With r²SCAN on HSE06 geometries, we obtain for the Si_Hf-W_Hf associate in monoclinic HfO₂ [P2₁/c] (charge -1, spin 1/2, about C1 symmetry, nucleus: Hf with 7 O at 2.05 to 2.26 Å, 3.37 Å from the atom with the most spin) (remark: hardly checked against measurements for such a metal; may be spin-contaminated; the isotropic part lacks core polarization) a ¹⁷⁷Hf isotropic hyperfine parameter a_iso of 26.7 MHz and an axial part (A∥ − A_iso)/2 of the ¹⁷⁷Hf hyperfine tensor of -0.67 MHz.

With rev-vdW-DF2, we obtain for the band of the rock of CH3 bonded to In (the lower in wavenumber of 2 such; 2 modes per cell) at the reacting site after the step Hf-O-H* + InMe3 → Hf-O-InMe2* + CH4 (earlier: HfCl4 binds at O-H and loses Cl as HCl, then H2O replaces the grafted group's Cl with OH, releasing HCl (three times)) on α-cristobalite SiO2(101) with 4.9 single silanols per nm² (1.6 nm² cell) (remark: not checked against measurements; the product may have lower forms; less sure, as it couples to atoms that were held) a per-cell infrared absorption intensity for light polarized normal to the surface of 3.0 km/mol.